Calculated properties

[r2SCAN+rVV10] monoclinic K2SbBr5 (#5): Sb–Br nearest-neighbor distance = 2.62 Å, K–Br nearest-neighbor distance = 3.22 Å
[DFT-r2SCAN] tetragonal Ti8AlC4 (titanium aluminum carbide) (#87): plasma frequency ωp = 2.65 eV, root-mean-square Fermi velocity = 2.46 ×10⁵ m/s, bulk resistivity × electron mean free path = 18.8 ×10⁻¹⁶ Ω m², minimum unscreened plasma frequency = 1.96 eV, ħω_p (max) = 3.65 eV, resistivity–mean free path product along the best axis = 10.5 ×10⁻¹⁶ Ω m²
[r2SCAN+U] monoclinic MnVF4 (manganese vanadium fluoride) (#14): energy above the ground-state hull = 2 meV per atom, ρ = 3.92 g/cm3
[DFT-r2SCAN] Ni4Rh3B4 (Immm): Ni–B nearest-neighbor distance = 2.00 Å, Rh–B nearest-neighbor distance = 2.19 Å
[r2SCAN+rVV10] orthorhombic Cs2SnI3Cl (#71): mh* along b = 0.074 m0, effective hole mass parallel to a = 0.18 m0
[DFT-r2SCAN] orthorhombic Y2RhIrZn intermetallic (#44): Rh–Zn nearest-neighbor distance = 2.57 Å, Ir–Zn nearest-neighbor distance = 2.58 Å, Y–Rh nearest-neighbor distance = 2.89 Å
[DFT-r2SCAN] monoclinic Sr2Ru2Ge2C (#12): average partial charge on strontium by Bader partitioning = 1.40 e, average partial charge on ruthenium by Bader partitioning = -0.37 e, average partial charge on germanium by Bader partitioning = -0.55 e, average partial charge on carbon by Bader partitioning = -0.97 e
[DFT-r2SCAN] monoclinic Y2CoGe2 (yttrium cobalt germanide) (#12): Co local moment = 1.20 μ_B